monoclinic HfO₂ (#14), interstitial nitrogen adjacent to tin on the hafnium site (Nᵢ–Sn_{Hf}), lowest formation energy configuration for each q | hybrid DFT (HSE06) (remark: not checked against measurements) | ΔV_rel (q = -1, EF = EV): 3.3 Å^3 | relaxation volume ΔV_rel of the -1 charge state, Fermi energy at the conduction band edge: 3.3 Å^3 | slope of defect formation energy vs. (001) biaxial tensile strain, charge state -1, Fermi level at VBM: -151 meV/% | ∂E_form/∂ε for [100] uniaxial loading with free lateral relaxation, tensile strain positive, charge -1, Fermi energy at the VBM: -37 meV/%
alpha-Al₂O₃, yttrium on the aluminum site adjacent to hafnium on the aluminum site (Y_{Al}–Hf_{Al}), lowest formation energy configuration for each q | hybrid DFT (HSE06) (remark: not checked against measurements) | ΔV_rel (q = +1, EF = EV): 23.1 Å^3 | relaxation volume ΔV_rel of the +1 charge state, Fermi energy at the conduction band edge: 31.3 Å^3 | slope of defect formation energy vs. (001) biaxial tensile strain, charge state +1, Fermi level at VBM: -641 meV/% | ∂E_form/∂ε for [100] uniaxial loading with free lateral relaxation, tensile strain positive, charge +1, Fermi energy at the VBM: -225 meV/%
GaN, germanium on the gallium site adjacent to iron on the gallium site (Ge_{Ga}–Fe_{Ga}), lowest formation energy configuration for each q | DFT (r2SCAN) (remark: not checked against measurements) | defect relaxation volume for q = 0: 1.8 Å^3 | slope of the defect formation energy versus biaxial strain in the (001) plane (tensile positive) for charge state 0: -38 meV/% | strain derivative of the defect formation energy for uniaxial stress along [100] (tensile strain positive), charge state 0, minimum over defect orientations: -25 meV/% | maximum ∂E_form/∂ε over orientations, uniaxial tension along [100] with lateral relaxation, charge state 0: -2 meV/%